Formula  Space group  System  Theory  Remark  Result
(Ca, Zr)-codoped w-GaN with Ca on 16.7% and Zr on 16.7% of cation sites  -  (0001) film at -2% biaxial strain, one quasi-random Ga32Ca8Zr8N48 cell  GGA-PBEsol  not checked against measurements  open-circuit longitudinal sound velocity along the c axis 6.82 km/s
reaction Si3H8* → SiH3SiH2* + SiH3* on Si-terminated MnP-type RhSi(011) (axes b < a < c) precovered with 10.1 F per nm²  -  1.58 nm² cell  harmonic transition-state theory on RPBE//rev-vdW-DF2  the surface itself rearranges; the layer rearranges into a lower form than its reference; the layer has a lower arrangement that the search missed; counts from the reactant's rearranged layer; the top may be too high, as its layer is in a higher form than the reactant's; may include a further rebuilding of the surface; only an estimate, as no saddle converged; the reactant is unbound in this method, so this means little  base-10 logarithm of the forward reaction rate constant in s⁻¹ at 200 °C -3.6; base-10 logarithm of the forward reaction rate constant in s⁻¹ at 300 °C -0.5; base-10 logarithm of the forward reaction rate constant in s⁻¹ at 400 °C 1.6
[MoO2(C2HO4)2(C2O4)]²⁻ anion in water  -  distorted octahedral, singlet, ligand bound by 4 carboxyl O, protonated at carboxyl O ×2; ligand, in any protonation state: oxalate  ωB97M-V/SMD//B3LYP-D4 with no outer waters  -  E(HOMO) -10.150 eV; orbital energy of the possibly diffuse LUMO -0.596 eV; solvation energy from a continuum solvent model -634.8 kJ/mol; dipole moment relative to the centre of mass 6.24 D
ZrSiO4  I41/amd  vacancy of O next to interstitial H, charge -3, atom: Zr with 1 H at 1.89 Å, 6 O at 2.22 to 2.75 Å, 1 Si at 2.58 Å and 1 Zr at 3.07 Å, 1.5 Å from the defect  PBEsol ΔSCF on r²SCAN geometries  such values missed their lab check, which had only other elements  Zr 3d binding energy shift with respect to the pristine bulk -4.06 eV